First-principles data

optPBE-vdW predicts that Cu2HgSe2SnTe2 in Fmm2, no. 42 has a density of states within about 0.4 eV of the Fermi level of 0.236 states/eV per atom and an energy of mixing from Cu2HgSnTe4 and Cu2HgSnSe4 in the I-42m structure of 12.88 meV/atom.